| crystal | case | functional | remark | quadrupole coupling C_Q of ¹⁷O [MHz] |
|---|---|---|---|---|
| non-crystalline Ga-Zn oxide of metal composition Ga:Zn = 1:5 | O atom (bonded to 1 Ga and 3 Zn; to 1 Ga and 2 Zn without the defect; 3.08 Å from the defect) at interstitial H (charge -1; as H on metal; nearest metals Zn at 1.5 Å, Zn at 2.0 Å, Zn at 2.7 Å, Zn at 2.8 Å and Zn at 3.0 Å) | HSE06 on r2SCAN geometries | such values missed their lab check; a learned potential made the glass; usually not the lowest form at this charge | 3.88 |